First-principles data

Calculations on MnNb4 (space group I4/m, No. 87) (on the lattice of V4Mn) with r2SCAN meta-GGA yield a mean nearest-neighbour distance of 2.495 Å and an average distance from the Nb site to its 14 nearest neighbors of 2.710 Å.
Calculations on Hg3CdSTe3 (space group Amm2, No. 38) (+2% biaxial strain in the (001) plane, other dimensions held) with r2SCAN meta-GGA yield a mean nearest-neighbour distance of 2.747 Å, a smallest first-neighbour distance of sulfur of 2.663 Å and a longest S bond length in the first coordination shell of 2.684 Å.
Calculations on FeCo6Pt7 (space group C2/m) (+3% biaxial strain in the (001) plane, other dimensions held) with DFT (PBEsol) yield a mean nearest-neighbour distance of 2.630 Å, a smallest first-neighbour distance of cobalt of 2.627 Å and a longest Co bond length in the first coordination shell of 2.730 Å.
Calculations on Ga2AlB2N5 (space group Imm2) (+3.6% shear strain between [010] and [001]) with r2SCAN meta-GGA yield a mean nearest-neighbour distance of 1.689 Å, a smallest first-neighbour distance of gallium of 1.898 Å and a longest Ga bond length in the first coordination shell of 1.941 Å.
With r2SCAN meta-GGA, we obtain for Pt2Cu4Al9 (space group P-3m1) (on the lattice of Ni2Cu4Al9) a mean nearest-neighbour distance of 2.409 Å and an average distance from the Pt site to its 11 nearest neighbors of 2.591 Å.
Calculations on a two-dimensional (2D) nanosheet of SnS2 (-2.4% biaxial strain in its plane) with r2SCAN meta-GGA yield a mean nearest-neighbour distance of 2.550 Å, a thickness excluding van der Waals radii of 2.985 Å, a smallest first-neighbour distance of tin of 2.550 Å and a longest Sn bond length in the first coordination shell of 2.550 Å.
With r2SCAN meta-GGA, we obtain for BiSbOSe2 (space group Cmc21) (on the lattice of BiSbOS2) a mean nearest-neighbour distance of 2.439 Å and a mean radius of the first coordination shell around the selenium site of 2.975 Å.
With r2SCAN meta-GGA, we obtain for Au3CoZr2 (space group P4mm, No. 99) (on the lattice of Zr2PdAu3) a mean nearest-neighbour distance of 2.804 Å and an average distance from the Co site to its 10 nearest neighbors of 2.855 Å.
With r2SCAN+D3(BJ), we obtain for Zr2Pt2Se5Te3 (space group P3m1) (+2.4% biaxial strain in the (0001) plane, other dimensions held) a mean nearest-neighbour distance of 2.684 Å, a smallest first-neighbour distance of platinum of 2.594 Å and a longest Pt bond length in the first coordination shell of 2.661 Å.
Calculations on RuWSc (space group Imma, No. 74) (on the lattice of ScWFe) with DFT (PBEsol) yield a mean nearest-neighbour distance of 2.641 Å and an average distance from the Ru site to its 12 nearest neighbors of 2.766 Å.
Calculations on Cu2CaO3 (space group Pmmn, No. 59) (+1% biaxial strain in the (001) plane, other dimensions held) with r2SCAN meta-GGA yield a mean nearest-neighbour distance of 1.930 Å, a smallest first-neighbour distance of oxygen of 1.856 Å and a longest O bond length in the first coordination shell of 2.060 Å.
With r2SCAN meta-GGA, we obtain for Cu3Pd4Ge (space group I4/mmm, No. 139) (+2.4% biaxial strain in the (001) plane, other dimensions held) a mean nearest-neighbour distance of 2.633 Å, a smallest first-neighbour distance of germanium of 2.634 Å and a longest Ge bond length in the first coordination shell of 3.130 Å.
Calculations on YbLaSe2S (space group Cmc21, No. 36) (+2.25% uniaxial strain along [010], other dimensions held) with HSE06 hybrid DFT yield a mean nearest-neighbour distance of 2.798 Å, a smallest first-neighbour distance of selenium of 2.753 Å and a longest Se bond length in the first coordination shell of 2.966 Å.
With r2SCAN meta-GGA, we obtain for InYb3C (space group Pm-3m, No. 221) (-1.5% uniaxial strain along [111], other dimensions held) a mean nearest-neighbour distance of 2.678 Å, a smallest first-neighbour distance of ytterbium of 2.476 Å and a longest Yb bond length in the first coordination shell of 2.476 Å.
With DFT (PBEsol), we obtain for FePt5 (space group P4/mmm) (spins 120° spiral) a mean nearest-neighbour distance of 2.678 Å.
With DFT (PBEsol), we obtain for AlRuCo3Ti3 (space group C2221, No. 20) (+4.5% shear strain between [100] and [010]) a mean nearest-neighbour distance of 2.480 Å, a smallest first-neighbour distance of cobalt of 2.447 Å and a longest Co bond length in the first coordination shell of 3.005 Å.
Calculations on FeLuNO (space group P4/mmm, No. 123) (spins up-up-down-down) with DFT (PBEsol) yield a mean nearest-neighbour distance of 2.144 Å.
With DFT (PBEsol), we obtain for Mn2SnSeS2 (space group C2/m, No. 12) (on the lattice of SnPt2SeS2) a mean nearest-neighbour distance of 2.432 Å and an average distance from the Mn site to its 4 nearest neighbors of 2.393 Å.
Calculations on PdCo3Fe4B4 (space group Amm2, No. 38) (+1.8% shear strain between [100] and [010]) with DFT (PBEsol) yield a mean nearest-neighbour distance of 2.067 Å, a smallest first-neighbour distance of iron of 2.081 Å and a longest Fe bond length in the first coordination shell of 2.719 Å.
Calculations on In2La2Ge (space group Cmcm, No. 63) (on the lattice of La2Al2Ge) with r2SCAN meta-GGA yield a mean nearest-neighbour distance of 2.850 Å and an average distance from the In site to its 3 nearest neighbors of 2.647 Å.
With r2SCAN meta-GGA, we obtain for CoHfSi (space group Pnma, No. 62) (+5.4% shear strain between [001] and [100]) a mean nearest-neighbour distance of 2.431 Å, a smallest first-neighbour distance of cobalt of 2.310 Å and a longest Co bond length in the first coordination shell of 2.485 Å.
Calculations on AlCuCoRu (space group P4mm, No. 99) (+1.5% shear strain between [001] and [110]) with DFT (PBEsol) yield a mean nearest-neighbour distance of 2.458 Å, a smallest first-neighbour distance of copper of 2.427 Å and a longest Cu bond length in the first coordination shell of 3.004 Å.
With r2SCAN+D3(BJ), we obtain for RuO4 (space group C2/c) (+2% biaxial strain in the (001) plane, other dimensions held) a mean nearest-neighbour distance of 1.689 Å, a smallest first-neighbour distance of oxygen of 1.688 Å and a longest O bond length in the first coordination shell of 1.689 Å.
With r2SCAN meta-GGA, we obtain for CuNaBrI (space group P3m1, No. 156) (on the lattice of AgCuBrI) a mean nearest-neighbour distance of 2.544 Å and an average distance from the Na site to its 4 nearest neighbors of 2.755 Å.
Calculations on Cs2PbF2Br4 (space group C2/m) (on the lattice of Cs2SnF2Br4) with HSE06 hybrid DFT yield a mean nearest-neighbour distance of 2.553 Å and an average distance from the Pb site to its 2 nearest neighbors of 2.113 Å.
With r2SCAN meta-GGA, we obtain for Pt8Ti (space group I4/mmm, No. 139) (-3% uniaxial strain along [110], other dimensions held) a mean nearest-neighbour distance of 2.693 Å, a smallest first-neighbour distance of platinum of 2.674 Å and a longest Pt bond length in the first coordination shell of 2.846 Å.
Calculations on InAgGd (space group P-62m, No. 189) (on the lattice of GdCuIn) with DFT (PBEsol) yield a mean nearest-neighbour distance of 2.828 Å and an average distance from the Ag site to its 9 nearest neighbors of 2.888 Å.
With r2SCAN meta-GGA, we obtain for CoAu2MgC (space group P4/mmm, No. 123) (on the lattice of MgRh2CoC) a mean nearest-neighbour distance of 2.118 Å and an average distance from the Au site to its 2 nearest neighbors of 2.022 Å.
Calculations on NbMn2S4 (space group C2/m, No. 12) (on the lattice of Mn2VS4) with DFT (PBEsol) yield a mean nearest-neighbour distance of 2.266 Å and an average distance from the Nb site to its 6 nearest neighbors of 2.415 Å.
With DFT (PBEsol), we obtain for SnZnPbS3 (space group P3m1, No. 156) (on the lattice of PbCdSnS3) a mean nearest-neighbour distance of 2.687 Å and an average distance from the Zn site to its 6 nearest neighbors of 2.701 Å.
Calculations on PbLiRbF6 (space group P312, No. 149) (on the lattice of RbLiGeF6) with HSE06 hybrid DFT yield a mean nearest-neighbour distance of 2.058 Å and an average distance from the Pb site to its 6 nearest neighbors of 2.052 Å.
With r2SCAN meta-GGA, we obtain for NiIrGe2 (space group P21/c) (-2.25% biaxial strain in the (001) plane, other dimensions held) a mean nearest-neighbour distance of 2.370 Å, a smallest first-neighbour distance of germanium of 2.332 Å and a longest Ge bond length in the first coordination shell of 2.932 Å.